Computed values

PBEsol predicts that CuSnAsSe in R3m has an elastic modulus C33 of 116.3 GPa, an elastic modulus C44 of 20.05 GPa, a Voigt-Reuss-Hill Poisson ratio ν_VRH of 0.325, a v_L (polycrystal) of 4.064 km/s, a transverse sound velocity v_t of the polycrystalline aggregate of 2.069 km/s and a Debye temperature from elastic constants of 239.8 K.
HISS+SOC gives hexagonal KAuCl2 in P63/mmc an elastic modulus C33 of 26.98 GPa, an elastic modulus C44 of 0.90 GPa, a Voigt-Reuss-Hill Poisson ratio ν_VRH of 0.414, a v_L (polycrystal) of 1.977 km/s, a transverse sound velocity v_t of the polycrystalline aggregate of 0.758 km/s and a Debye temperature from elastic constants of 75.75 K.